orthorhombic BaZn2(BO3)2 (P212121)
functional: HSE
theoretical minimum direct band gap: 5.32 eV

rhombohedral ordered In1.5Al0.5O3 (R-3)
functional: DD-r²SCANH with spin-orbit coupling
theoretical E_gap: 4.44 eV

orthorhombic W2Mo3Si3 (Ibam)
functional: r²SCAN
intermediate principal plasma energy normalized to the largest: 0.96
solar absorptivity of a planar surface: 38 %
visible light transmittance of a film 200 nm thick: 0.00 %
plasmonic quality factor −ε1/ε2 at 555 nm: 0.00
R(555 nm): 53 %
difference in reflectivity between polarization directions at a wavelength of 555 nm: 6 points

monoclinic HfTeO5 (C2/c)
functional: r²SCAN
ΔHf: -2.19 eV atom⁻¹

orthorhombic Zr3RuO (Pnma)
functional: r²SCAN
r2SCAN pairing gap variation over the Fermi surface, with spin-orbit correction if any: 79 %
defect-free London length λL calculated with r2SCAN, including the spin-orbit correction if any: 99 nm
intrinsic coherence length ξ0 (r²SCAN, SOC-corrected where applicable): 45 nm
electron–phonon coupling constant times mean square phonon energy (r2SCAN, including any spin–orbit correction): 328 meV²
ω_log (r2SCAN, with any SOC correction): 17.4 meV

tetragonal AlTa2O6 (P42/mnm)
functional: HSE
theoretical minimum direct band gap: 1.54 eV
theoretical band-gap energy (incl. SOC): 1.44 eV

orthorhombic TaRh2 (Pnma)
functional: r²SCAN
B0: 254 GPa

CaBe2P2 (P-3m1)
functional: r²SCAN with the gap of HSE06, with independent particles
n_max at 1550 nm: 3.02